Computed values

YCaNa₃Te₄ (P4̄3m) by DFT-PBEsol → cell volume per atom 37.4 Å^3/atom
ScCo2Ga2 (I4/mmm) by PET-OMat-S (machine-learned potential) → cell volume per atom 15.3 Å^3/atom